DFT results

* GaIn15Mg4 (P4/mmm, #123): DFT (r2SCAN) electrons per atom (filled shells, In 5s) 1.3, band centre from the Fermi level (filled shells, In 5s) -4.87 eV, electrons per atom (filled shells, In 5p) 2.0, band centre from the Fermi level (filled shells, In 5p) -3.52 eV, electrons per atom (filled shells, Ga 4s) 1.5, band centre from the Fermi level (filled shells, Ga 4s) -4.76 eV
* Ba2NiCu (R3m): r²SCAN+rVV10 quadrupole coupling size (Cu) 31.2 MHz, highest NQR line (Cu) 15.6 MHz
* As2In2O7Rb2 (P-3m1, #164): DFT (r2SCAN) volume 21 Å³ per atom
* Cl6Ge2KTl (C2/c, #15): r²SCAN+rVV10 electrons per atom (filled shells, K 3p) 6.0, band centre from the valence band top (filled shells, K 3p) -11.91 eV, electrons per atom (filled shells, Tl 6s) 1.9, band centre from the valence band top (filled shells, Tl 6s) -3.50 eV, electrons per atom (filled shells, Tl 6p) 0.7, electrons per atom (filled shells, Ge 4s) 1.8
* FeN4Ti6 (Cmcm, #63): DFT (r2SCAN) nearest neighbours (Ti–N) 2.05 Å, nearest neighbours (Fe–Ti) 2.36 Å
* palladium tetrafluoride (P2/c, #13): r²SCAN+rVV10 formation energy -1.3 eV per atom
* La6InAl (P4/mmm): DFT (r2SCAN) absorption of a small sphere in water (400 to 700 nm) 16 μm²/μm³, absorption of a small sphere in water (700 to 1350 nm) 3.7 μm²/μm³
* Y3BiTe2 (Immm): r²SCAN+rVV10 unscreened plasma energy of free electrons 4.71 eV, least unscreened plasma energy over polarisations 4.43 eV, lowest plasmon 1.53 eV, width of clear window above plasmon 0.00 eV, sunlight absorbed by an opaque piece 55 %, daylight through a 10 nm film 57 %
* Ni8Pt2Zn (C2/m, #12): DFT (r2SCAN) states at Fermi level with spin-orbit coupling 0.94 per eV per atom, cohesive energy with spin-orbit coupling 4.47 eV/atom
* CaLi2S4Sn (I-42m, #121): DFT (r2SCAN) volume 22 Å³ per atom
* AlIrTh (P-62m, #189): DFT (r2SCAN) states at Fermi level with spin-orbit coupling 0.52 per eV per atom
* ZrPd5P (P4/mmm): DFT (r2SCAN) field gradient Vzz (Zr) 0.17 ×10²¹ V/m², field gradient's asymmetry (Zr) 0.00, quadrupole coupling size (Zr) 0.736 MHz, highest NQR line (Zr) 0.221 MHz, field gradient Vzz (P) 3.31 ×10²¹ V/m², field gradient's asymmetry (P) 0.00
* Rb2NaTlF6 (C2/m): DFT (r2SCAN) volume 17 Å³ per atom
* As2GeLa4Te (P2/m, #10): hybrid DFT (HSE06) calculated band gap with spin-orbit coupling 0.00 eV
* C2Ga2MoNb3 (P3m1, #156): DFT (r2SCAN) shear modulus 110 GPa, Young's modulus 277 GPa, Poisson ratio 0.26, density 7.91 g/cm³, hydrostatic bulk modulus 192 GPa, universal anisotropy index 0.51
* BaI4O12Pd (P1, #1): DFT (r2SCAN) bulk modulus 22 GPa
* C4Mg3O12Sn (R32, #155): DFT (r2SCAN) hydrostatic bulk modulus 100 GPa
* Pt4SnSr2Zn3 (P-4m2, #115): DFT (r2SCAN) shear modulus 27.8 GPa, Young's modulus 76.3 GPa, Poisson ratio 0.37, density 10.4 g/cm³, hydrostatic bulk modulus 97.9 GPa, universal anisotropy index 0.27
* InY8 (I4/mmm, #139): DFT (r2SCAN) plasma frequency 2.01 eV, rms Fermi velocity 2.38 ×10⁵ m/s, resistivity times mean free path 32.1 ×10⁻¹⁶ Ω m², lowest plasma frequency 1.68 eV, highest plasma frequency 2.55 eV, resistivity times mean free path along best axis 21.5 ×10⁻¹⁶ Ω m²
* C5H4AgN2O6Re (P21/c, #14): r²SCAN+rVV10 elastic constant (C44) 1.9 GPa, elastic constant (C55) 8.7 GPa, elastic constant (C66) 10.8 GPa, elastic constant (C15) -4.4 GPa, elastic constant (C25) -1.1 GPa, elastic constant (C35) -17.6 GPa
* CuFeI4 (I-4, #82): r²SCAN+U+rVV10 hole mass (in the ab plane) 2.7 m_e, hole mass (along c) 2.1 m_e
* Ba4O12Pd3Th (R-3m, #166): DFT (r2SCAN) mean Bader charge (Ba) 1.62 e, mean Bader charge (Pd) 1.43 e, mean Bader charge (Th) 2.67 e, mean Bader charge (O) -1.12 e
* As2Cs2O7Sr (C2/c, #15): DFT (r2SCAN) mean electron effective mass 0.48 electron masses
* BaF6Pb2 (C2/m, #12): r²SCAN shifted to the HSE06 gap onset of direct absorption at 1 per μm 5.32 eV, calculated onset above band gap 0.18 eV, onset of direct absorption at 10 per μm 5.58 eV, direct absorption at 589 nm 0.00 per μm, efficiency of an ideal solar cell 0.5 μm thick by direct absorption 0.0 %